DFT results

- GaAl$_{2}$N$_{2}$As in P3m1, neutral vacant N site (site 1 of 4), 48-atom simulation cell: HSE06 density of states within about 0.4 eV of the Fermi level 0.103 states/eV per atom
- LaIrAl$_{6}$ in P4/mmm, Ba replacing La, 1/4 substitution: r2SCAN+SOC density of states within about 0.4 eV of the Fermi level 0.322 states/eV per atom
- HfTi$_{4}$C$_{2}$N$_{3}$ in R3m, Sn replacing Ti (site 3 of 4), 1/16 substitution: PBEsol density of states within about 0.4 eV of the Fermi level 0.327 states/eV per atom
- spinel Lu$_{2}$FeS$_{4}$: r2SCAN (remark: doubtful: this method may have relaxed the cell to another structure than the given one) density of states within about 0.4 eV of the Fermi level 0.143 states/eV per atom
- BaMgAu$_{2}$Ga in I$\bar{4}$m2, neutral vacant Au site, 25-atom simulation cell: optB88-vdW density of states within about 0.4 eV of the Fermi level 0.534 states/eV per atom
- Zr$_{5}$Fe$_{2}$Pd in I4/mcm, Mo replacing Fe, 1/8 substitution: AM05 density of states within about 0.4 eV of the Fermi level 1.001 states/eV per atom
- RuRh$_{5}$Pd$_{2}$ in I4/mmm, neutral Pd-on-Rh antisite (next to 4 Pd, 6 Rh and 2 Ru), 32-atom simulation cell: HSE06 density of states within about 0.4 eV of the Fermi level 0.948 states/eV per atom
- A-site-ordered perovskite EuCu$_{3}$Mn$_{4}$O$_{12}$, Bi replacing Mn, 1/8 substitution: r2SCAN (remark: not the ground state) density of states within about 0.4 eV of the Fermi level 0.279 states/eV per atom, spin polarisation near the Fermi level 46.39 %, net spin moment of the cell 40.17 μB, largest spin moment on one atom 6.299 μB